Calculated properties

Formula & Space group & Functional & Reflectivity for light of wavelength 450 nm [%] & Reflectivity for light of wavelength 550 nm [%] & Reflectivity for light of wavelength 633 nm [%] & Reflectivity for light of wavelength 650 nm [%] \\
\hline
Mg2Bi intermetallic & #139 & DFT-r2SCAN & 57 & 54 & 57 & 57 \\